Task: estimate the optB88-vdW//rev-vdW-DF2 result for the fragmentation Ta(HBr)(NH)Br3(a) → Ta(NH)Br3(a) + HBr(a) on (10-11)-oriented ε-TaN with nitrogen termination (remark: this method puts whole depositions too far uphill).
Answer: reaction energy with each species adsorbed separately -0.93 eV

Task: estimate the r2SCAN+rVV10 on rescaled rev-vdW-DF2 geometries result for substitutional Ni at the Mo site 5.0 Å below the Si-terminated (112) surface of tetragonal MoSi2 (remark: the same calculation in rev-vdW-DF2 missed its lab check on pure metals).
Answer: substitutional formation energy referenced to ferromagnetic solid Ni and to solid Mo 2.15 eV